Calculated properties

We ran optB88-vdW//r2SCAN+rVV10 on the reaction RuCpEt(CO)2 → C9H9O2Ru* + H* (by C-H scission; RuCpEt(CO)2 = dicarbonyl(cyclopentadienyl)(ethyl)ruthenium) at a full inhibitor layer of acetic acid (bound by AcOH → C2H3O2* + ½ H2; 7.6 per nm²), less one molecule per cell, on bare Ru(0001) (1.57 nm² cell) (remark: not checked against measurements; a product has no bond to the surface, and might desorb; other bonds change too) and found that its reaction energy from the separated reactants to the adsorbed products is 0.47 eV.
We ran r2SCAN+rVV10 on the reaction Hf-N + HF → Hf-F + H-N of one molecule with one Hf-N bond in Hf<sub>2</sub>Si<sub>2</sub>O<sub>5</sub>N<sub>2</sub> glass (at one 2 Å bond picked as typical, with the attacked Hf bonded to 5 O and 1 N, and the leaving N to 2 Si and 1 Hf at angles of 100° and 139° to the bond) (remark: this method missed its lab check on reaction energies; a learned potential made the glass; other bonds change too; the search is unsure in glasses with a metal; the molecule splits at another bond first; the attacked bond doesn't fully break) and found that its reaction energy relative to the gas-phase molecule and the pristine glass (negative = exothermic) is -0.68 eV.
When the reaction of Ti(CH<sub>3</sub>)<sub>2</sub>* with H* to form Ti(CH<sub>3</sub>)* and CH<sub>4</sub>* on Si-terminated C49-TiSi<sub>2</sub>(021) (cell with a < c < b) is calculated with r2SCAN+rVV10//rev-vdW-DF2 (remark: this method puts whole depositions too far uphill; a bond is so stretched that an adsorbate may be little more than its pieces), the reaction energy with each species adsorbed separately is 0.03 eV.
We ran optB88-vdW//rev-vdW-DF2 on the reaction cyclo[CH(O)CH2CH2CHCHCH2CH2CH]* → cyclo[CCH2CH2CH(O)CHCH2CH2CH]* + H* on Rh(111) (remark: not checked against measurements) and found that its reaction energy with each species adsorbed separately is -0.27 eV.
We ran RPBE//rev-vdW-DF2 on the reaction Rh(acac)(CO)* → Rh(acac)* + CO* on Al/Rh-terminated RhAl(110) (acac: acetylacetonate) (remark: this method puts whole depositions too far uphill) and found that its reaction energy with each species adsorbed separately is 0.28 eV.
We ran rev-vdW-DF2 on the H-transfer step from adsorbed Mo(C<sub>2</sub>H<sub>5</sub>)Cl<sub>3</sub> to the Mo(110) surface, Mo(C<sub>2</sub>H<sub>5</sub>)Cl<sub>3</sub>* → Mo(C<sub>2</sub>H<sub>4</sub>)Cl<sub>3</sub>* + H* (remark: this method puts whole depositions too far uphill; a bond is so stretched that an adsorbate may be little more than its pieces) and found that its reaction energy with each species adsorbed separately is -0.84 eV.
We ran r2SCAN+rVV10//rev-vdW-DF2 on the decomposition of adsorbed Al(N(CH<sub>3</sub>)<sub>2</sub>)2I to adsorbed Al(N(CH<sub>3</sub>)<sub>2</sub>)I and adsorbed N(CH<sub>3</sub>)<sub>2</sub> on the Al-terminated (110) surface of γ-TiAl (remark: this method puts whole depositions too far uphill; the slab's lower magnetic state isn't used) and found that its reaction energy with each species adsorbed separately is 0.08 eV.
We ran optB88-vdW//rev-vdW-DF2 on the elementary reaction NH<sub>3</sub>* + I* → NH<sub>2</sub>* + HI* on ε-TaN(10-11) with N termination (remark: not checked against measurements) and found that its reaction energy with each species adsorbed separately is 1.28 eV.
We ran r2SCAN+rVV10//rev-vdW-DF2 on the reaction HCO* → CH* + O* on Ir(111) precovered with 5.8 CH per nm² (1.03 nm² cell) (remark: not checked against measurements) and found that its reaction energy with each species adsorbed separately is 0.25 eV.
We ran r2SCAN+rVV10 on the reaction Si-O + H2O → Si-OH + H-O of one molecule with one Si-O bond in Al<sub>2</sub>SiO<sub>5</sub> glass (at one 1.6 Å bond picked as typical, with the attacked Si bonded to 4 O, and the leaving O to 2 Si at an angle of 137° to the bond) (remark: this method missed its lab check on reaction energies; a learned potential made the glass; other bonds change too; the search is unsure in glasses with a metal; the attacked bond doesn't fully break) and found that its reaction energy relative to the gas-phase molecule and the pristine glass (negative = exothermic) is 0.74 eV.
When the reaction O-[C4H12NSi]* + Ta(NMe2)5 → O-Ta(NMe2)4* + [C4H12NSi]NMe2 (Ta(NMe2)5 = pentakis(dimethylamido)tantalum) at a full inhibitor layer of bis(dimethylamino)dimethylsilane (bound by SiMe2(NMe2)2 + H* → SiC4H12N* + C2H7N; 0.7 per nm²) on methylated amorphous SiO2 (a model of SiOCH), with 2.8 Si-CH3 and 1.4 OH per nm² (1.45 nm² cell) is calculated with rev-vdW-DF2//r2SCAN+rVV10 (remark: not checked against measurements; one patch of a glass that a learned potential made; the slab may have a lower form), the reaction energy from the separated reactants to the adsorbed products is -0.31 eV and the reaction energy from the separated reactants to the separated products is -0.30 eV.
We ran rev-vdW-DF2 on the Pt(PF<sub>3</sub>)<sub>2</sub>* → Pt(PF<sub>3</sub>)* + PF<sub>3</sub>* step on the Si-terminated PtSi(011) surface, indexed with b < a < c (remark: this method puts whole depositions too far uphill) and found that its reaction energy with each species adsorbed separately is 0.64 eV.
When the reaction O-H* + HfCpCl3 → O-HfCl3* + CpH (HfCpCl3 = trichloro(cyclopentadienyl)hafnium) at a full inhibitor layer of bis(dimethylamino)dimethylsilane (bound by SiMe2(NMe2)2 + H* → SiC4H12N* + C2H7N; 1.7 per nm²), less one molecule per cell, on amorphous HfO<sub>2</sub> surface with an OH density of 6.7 nm⁻² (1.19 nm² cell) is calculated with r2SCAN+rVV10 (remark: not checked against measurements; one patch of a glass that a learned potential made; other bonds change too), the reaction energy from the separated reactants to the separated products is -0.67 eV.
When the etch step F2(g) → F (on a further Si) + F (on its neighbour Si), with the surface's Si-Si and Si-Si parted (the first reaction of F2 near the Si-Si back bond of (*Si)2(*SiH)SiH) on Si(100)-(2×1):H with one H on each dimer atom (1.18 nm² cell) is calculated with RPBE//r2SCAN+rVV10 (remark: not checked against measurements), the E(product) − E(separated reactants) is -5.22 eV.
When the reaction N-[C2H6ClSi]* + HfCl4 → N-HfCl3* + [C2H6ClSi]Cl at a full inhibitor layer of dichlorodimethylsilane (bound by SiMe2Cl2 + H* → SiC2H6Cl* + HCl; 2.6 per nm²), less one molecule per cell, on amorphous Si3N4 with 4.3 NH2 and 4.3 NH per nm² (1.16 nm² cell) is calculated with optB88-vdW//r2SCAN+rVV10 (remark: not checked against measurements; its edge-sharing tetrahedra may be unusually reactive; one patch of a glass that a learned potential made; the slab has a lower form), the reaction energy from the separated reactants to the separated products is 0.59 eV.
We ran r2SCAN on r2SCAN+rVV10 geometries on the reaction P-O + HF → P-F + H-O of one molecule with one P-O bond in P2O5-SiO2 glass with an atomic ratio Si:P of 8:1 (model composition Si<sub>32</sub>P<sub>4</sub>O<sub>74</sub>) (at one 1.58 Å bond picked for a low transition state, with the attacked P bonded to 4 O, and the leaving O to 1 P and 1 Si at an angle of 137° to the bond) (remark: the same calculation in r2SCAN+rVV10 missed its lab check on reaction energies; the glass is a bond-switching model) and found that its reaction energy relative to the gas-phase molecule and the pristine glass (negative = exothermic) is -0.56 eV.